Computed values

| formula | case | functional | remark | result |
|---|---|---|---|---|
| a-InGaZnO$_4$ model prepared by cooling at 3 K/ps | Ga atom (bonded to 4 O; 2.57 Å from the defect) at interstitial H (charge +1; as a hydroxyl; nearest metals Ga at 2.5 Å, Ga at 2.6 Å, In at 2.6 Å, In at 2.7 Å and In at 2.7 Å) | r²SCAN | not checked against measurements; a learned potential made the glass; without the cell's charged background, about 0.2 eV higher per unit of positive charge; with the core hole its sign may differ | initial-state Ga 1s binding-energy shift (relative to its element's mean in the defect-free film) 0.17 eV; initial-state Ga 1s binding-energy shift (relative to the same atom without the defect) 0.00 eV |
| gas-phase reaction Cr(iPr-amd)3 + H2O → Cr(OH)(iPr-amd)2 + HiPr-amd | iPr-amd: N,N'-diisopropylacetamidinato | transition-state theory on ωB97M(2)//PBE0-D3(BJ) | not checked against measurements; the saddle lies below the separated products; the barrier from the reactants' complex may be much higher | log10 of the rate per molecule in s⁻¹ under 100 Pa of the co-reactant (200 °C) -6.1; log10 of the rate per molecule in s⁻¹ under 100 Pa of the co-reactant (300 °C) -4.8; log10 of the rate per molecule in s⁻¹ under 100 Pa of the co-reactant (400 °C) -3.8 |
| the gas-phase oxidative addition IrCp(CO) + NH3 → IrH(NH2)Cp(CO) | - | CCSD(T)//ωB97X-D3(BJ) | the same calculation in ωB97M-V missed its lab check on activation energies; strong spin-orbit coupling is left out; its basis overbinds saddles with such heavy atoms, so the barrier is probably too low | activation enthalpy at 298 K (from separated reactants, singlet path) -63.0 kJ/mol |
| otherwise passivated Si(001)-(2×1):Cl surface | reaction AlCl3(g) → AlCl2* + Cl* (dissociative adsorption) at the two atoms of one dimer (bare Si and bare Si), lateral cell size 2.36 nm² | HSE06-D3(BJ)//r2SCAN+rVV10 | not checked against measurements | adsorption energy before reaction (negative if bound) -2.15 eV; reaction energy (from the separated reactants to the product) -2.15 eV |
| In-Ga-Zn oxide (amorphous, 2:1:2 metal atomic ratio) | O atom (bonded to 2 In, 1 Ga and 1 Zn; 3.39 Å from the defect) at an O vacancy holding one H (charge -1; as H on metal; the missing O was bonded to 1 In, 1 Ga and 2 Zn; nearest metals Ga at 1.5 Å, In at 1.9 Å, Zn at 2.2 Å, In at 3.0 Å and In at 3.6 Å) | r²SCAN | such values missed their lab check; a learned potential made the glass; metals trap two of the electrons, and in HSE06 such forms are almost never as stable as charge +1 | quadrupole coupling C_Q of ¹⁷O -1.59 MHz; field-gradient asymmetry η 0.83 |
| vacancy-compensated Mg-doped Pca2₁ HfO$_2$, Mg on 9.38% of cation sites and vacancies on 4.69% of O sites | stress-free, one Hf$_{29}$Mg$_3$O$_{61}$ SQS, monodomain, 1 = long axis, 3 = polarization direction with fluorite as the nonpolar reference | r2SCAN+rVV10 | not checked against measurements; uncertain, as one strain is very soft; functionals disagree widely | piezoelectric constant d33 -2.0 pm/V |
| SiF$_3$N(CH$_3$)$_2$ dissociation into N(CH$_3$)$_2$ and SiF$_3$ on the Si-terminated (011) surface of MnP-type RhSi (lattice axes b < a < c) | - | r2SCAN+rVV10//rev-vdW-DF2 | not checked against measurements | reaction energy (each species adsorbed separately) -0.52 eV |
| the gas-phase addition MoO2(acac)2 + SiH4 → MoH(O)(SiH3O)(acac)2 | acac: acetylacetonate | transition-state theory with Eckart tunneling on r2SCAN-D4//ωB97X-D3(BJ) | not checked against measurements; may be far slower at low pressure | log10 of the rate constant in cm³ molecule⁻¹ s⁻¹ (100 °C, high-pressure limit) -29.5; log10 of the rate constant in cm³ molecule⁻¹ s⁻¹ (200 °C, high-pressure limit) -26.2; log10 of the rate constant in cm³ molecule⁻¹ s⁻¹ (300 °C, high-pressure limit) -24.0; log10 of the rate constant in cm³ molecule⁻¹ s⁻¹ (400 °C, high-pressure limit) -22.5 |
| one Ag atom on free-standing monolayer 1T-TiS2 with one S vacancy in the upper face | - | rev-vdW-DF2 on r2SCAN+rVV10 geometries | the same calculation in r2SCAN+rVV10 missed its lab check | binding energy (at its deepest site, against the free atom, positive if bound) 2.16 eV; energy relative to the free atom (at the transition state for passing through) 0.13 eV; energy relative to an adatom on the pristine sheet (at its deepest site) -0.28 eV; energy relative to an adatom on the pristine sheet (at the transition state for passing through) 2.01 eV |
| SrTiO$_3$ (perovskite, 4 f.u.) with Ga-for-Ti substitution (×1) and interstitial H (×1) | stress-free Pm cell, most stable ordering found, pseudocubic frame with a ≤ b ≤ c, single-domain state at 0 K, strain held fixed | PBEsol | the same calculation in r2SCAN+rVV10 missed its lab check; a very soft mode makes the permittivity uncertain along one axis; functionals disagree over twofold along one direction; the cell is polar, so this may be a frozen ferroelectric's response; omits the quantum motion that keeps real SrTiO3 non-polar | mean static permittivity 154; static permittivity along a 64.3; static permittivity along b 325; static permittivity along c 74.1 |
| isolated neutral C–Kr atom pair | lowest-energy state found, ratio of the interatomic potential to the unscreened nuclear repulsion | scalar-relativistic r2SCAN | not checked against measurements | screening function (1.5 Å apart) 0.00203; screening function (1.6 Å apart) 0.00135; screening function (1.8 Å apart) 0.000554; screening function (2 Å apart) 0.000155; screening function (2.2 Å apart) -3.15e-05; screening function (2.4 Å apart) -0.000101 |
| gaseous BCl2(NMe3) | name: dichloro(trimethylamine)boron | PBE0-D3(BJ)//ωB97X-D3(BJ) | not checked against measurements | vertical ionization energy 6.41 eV; adiabatic ionization energy 5.24 eV; adiabatic electron affinity (the anion is in loosely held pieces) -0.06 eV; anion vertical detachment energy (the anion is in loosely held pieces) 2.16 eV |
| In-Ga-Zn oxide (amorphous, 1:4:1 metal atomic ratio) | O atom (bonded to 1 In, 1 Ga and 1 Zn; 2.76 Å from the defect) at an O vacancy holding two H (charge +2; as one H on metal and a hydroxyl; the missing O was bonded to 3 Ga; nearest metals Ga at 1.8 Å, Ga at 2.4 Å, Ga at 2.8 Å, Ga at 2.9 Å and Ga at 3.1 Å) | r²SCAN | such values missed their lab check; a learned potential made the glass | quadrupole coupling C_Q of ¹⁷O 5.67 MHz; field-gradient asymmetry η 0.39 |
| bare monoclinic ZrO2(-111) | surface O atom (bonded to Zr, and to Cl of the adsorbate; 1.0 Å above the adsorbate-free surface's top heavy atom) beside reacted ClF3 (split into ClF (on O and Zr) and 2 × F (on Zr)), coverage 0.75 per nm² | r2SCAN+rVV10 | other products may be lower | bond length O-Zr 2.43 Å; bond length O-Cl (to the adsorbate) 1.50 Å |
| elementary step Al(CH$_3$CH(CH$_2$)CH$_3$)2* + Ti(CH$_3$)Cl$_3$* → Al(CH$_3$CH(CH$_2$)CH$_3$)2Cl* + Ti(CH$_3$)Cl$_2$* on γ-TiAl(110) with Al termination | - | harmonic transition-state theory on r2SCAN+rVV10//rev-vdW-DF2 | the same calculation in rev-vdW-DF2 missed its lab check on barriers; only an estimate, as no saddle converged; the slab's lower magnetic state isn't used | log10 of the forward rate constant in s⁻¹ (200 °C, per site at unit coverages) 7.3; log10 of the forward rate constant in s⁻¹ (300 °C, per site at unit coverages) 8.4; log10 of the forward rate constant in s⁻¹ (400 °C, per site at unit coverages) 9.1 |
| In-Ga-Zn oxide (amorphous, 2:1:1 metal atomic ratio) | In atom (bonded to 6 O at 2.09 to 2.33 Å), defect-free, melt-quenched sample 5 | r²SCAN | such values missed their lab check, which had only other elements; a learned potential made the glass | quadrupole coupling C_Q of ¹¹⁵In -242 MHz; field-gradient asymmetry η 0.88 |